## WNbS2Se2 (P3m1, No. 156), substitutional I impurity at the Se site (I_Se) (site 3 of 4), 1 in every 16 substituted
r2SCAN+rVV10 results
unit-cell parameter a: 3.318 Å
cell length c: 25.58 Å
⟨d⟩ from the doped site to its 3 NNs: 2.821 Å
change in average atomic volume: 1.098 %

## GaIn2Pt5 (Pbam, No. 55)
LDA results
density of states N(E) averaged over approximately EF ± 0.4 eV: 0.321 states/eV per atom

## Cd7S2Se3Te2 (Cm), As substituting for Te (site 2 of 2), 1 in 6
mBEEF results
remark: doubtful: the moment doesn't fit the electron count, so bands are partly filled on this k-mesh
total spin magnetic moment of the cell: 0.764 μB
largest atomic spin magnetic moment: 0.154 μB

## CrPt2 (Fmmm), neutral Cr-on-Pt antisite, 36-atom cell, Cr-rich
r2SCAN+rVV10 results
remark: doubtful: it includes the strain energy of another functional's geometry
formation energy: -0.1 eV

## silicon, substitutional Cl (Cl_Si), 1 in every 32 substituted
GGA-PBEsol results
remark: doubtful
total spin magnetic moment of the cell: 0.330 μB
largest atomic spin magnetic moment: 0.025 μB

## Au2AgCsSe2 (C2/m, No. 12), neutral antisite Au on the Cs sublattice (Au_Cs), 36-atom simulation cell
r²SCAN results
average outward breathing displacement of the defect's nearest neighbours: -0.205 Å
largest displacement of a host atom: 1.252 Å

## CuZr6Sb2 (P-62m, No. 189), substitutional In impurity at the Sb site (In_Sb), dopant: In, 16.7%
HSE results
density of states N(E) averaged over approximately EF ± 0.4 eV: 0.634 states/eV per atom

## ordered Mg0.875Zn0.125Se0.125Te0.875 (Pmm2, No. 25)
optPBE-vdW results
E_form: -0.9 eV atom⁻¹

## GeC (Cmc21)
GFN1-xTB (tight binding) results
electron effective mass m*: 0.40 m_e

## (10-10)-oriented Au6Ca2Sb surface (P-3m1, No. 164), film thickness 11.0 Å
GGA-PBEsol results
density of states N(E) averaged over approximately EF ± 0.2 eV: 0.344 states/eV per atom

## Ta6Mo5Co (Immm), (001) surface, 6.7 Å film
r2SCAN+rVV10 results
density of states N(E) averaged over approximately EF ± 0.2 eV: 0.915 states/eV per atom
spin polarization ratio near the Fermi energy: -5.50 %
largest atomic spin magnetic moment: 1.642 μB

## Cd2HgS2Se (Imm2), (010) surface, 4.2 Å film
GGA-PBEsol results
E_vac − E_VBM: 5.6 eV